Calculated properties

PET-MAD-S 1.6 (machine-learned potential) predicts that ScTi₂N₃ in P-3m1, #164 has a bulk modulus of 242 GPa.
r2SCAN predicts that FeTaF₆ in Fm-3m, #225 (uniaxially strained by -1% along [001]) has an electronic density of states near the Fermi level (within about 0.2 eV) of 0.401 states/eV per atom, a spin polarization ratio near the Fermi energy of -100 %, a largest local spin magnetic moment μ_spin of 3.418 μ_B, an energy relative to the unstrained structure of -18.43 meV/atom and a stress along the uniaxial loading direction (positive for tension) of -0.777 GPa.
PET-OMAD-S (machine-learned potential) predicts that ordered ZnS₀.₅Te₀.₅ in I-42d, #122 has a lowest Γ-point phonon frequency excluding acoustic modes (imaginary reported as negative) of 63.64 1/cm.
PBEsol predicts that TaRh in P4/mmm, #123 has a mean atomic volume of 15.4 Å³/atom.